amorphous indium-gallium oxide (1:5 In:Ga), Ga atom (with a share of the trapped electrons; neighbours O at 1.86, 1.89 and 1.91 Å; nearest metal Ga at 2.38 Å; 1.63 Å from the defect) at an O vacancy holding one H (charge -1; as H on metal; the missing O was bonded to 1 In and 2 Ga; nearest metals Ga at 1.4 Å, Ga at 1.6 Å, In at 2.4 Å, Ga at 2.8 Å and Ga at 3.4 Å)
functional: LAK on r²SCAN geometries
remark: such values missed their lab check; a learned potential made the glass; metals trap two of the electrons, and in HSE06 such forms are almost never as stable as charge +1; the sign means little, as η is near 1
C_Q(⁷¹Ga): -19.8 MHz
η (EFG): 0.89

amorphous gallium-zinc oxide (5:1 Ga:Zn), Ga atom (bonded to 4 O; 3.66 Å from the defect) at an O vacancy holding one H (charge +1; as H on metal; the missing O was bonded to 3 Ga; nearest metals Ga at 1.8 Å, Ga at 2.1 Å, Ga at 2.9 Å, Ga at 3.1 Å and Ga at 3.7 Å)
functional: r²SCAN
remark: such values missed their lab check; a learned potential made the glass; includes a lasting rearrangement of the glass
C_Q(⁷¹Ga): 7.8 MHz
η (EFG): 0.25

amorphous gallium-zinc oxide (2:1 Ga:Zn), Ga atom (bonded to 4 O; 3.15 Å from the defect) at an O vacancy holding one H (charge +1; as H on metal; the missing O was bonded to 2 Ga and 1 Zn; nearest metals Ga at 1.7 Å, Zn at 3.0 Å, Ga at 3.0 Å, Ga at 3.2 Å and Ga at 3.5 Å)
functional: HSE06 on r²SCAN geometries
remark: such values missed their lab check; a learned potential made the glass; includes a lasting rearrangement of the glass
C_Q(⁷¹Ga): 16.4 MHz

Ga2O3 with an amorphous structure, Ga atom (neighbours O at 1.82, 1.84 and 1.88 Å; H at 1.58 Å; nearest metal Ga at 3.03 Å; 1.58 Å from the defect) at an O vacancy holding one H (charge +1; as H on metal; the missing O was bonded to 3 Ga; nearest metals Ga at 1.7 Å, Ga at 1.9 Å, Ga at 2.3 Å, Ga at 3.0 Å and Ga at 3.7 Å)
functional: LAK on r²SCAN geometries
remark: such values missed their lab check; a learned potential made the glass
C_Q(⁷¹Ga): -11.4 MHz
η (EFG): 0.69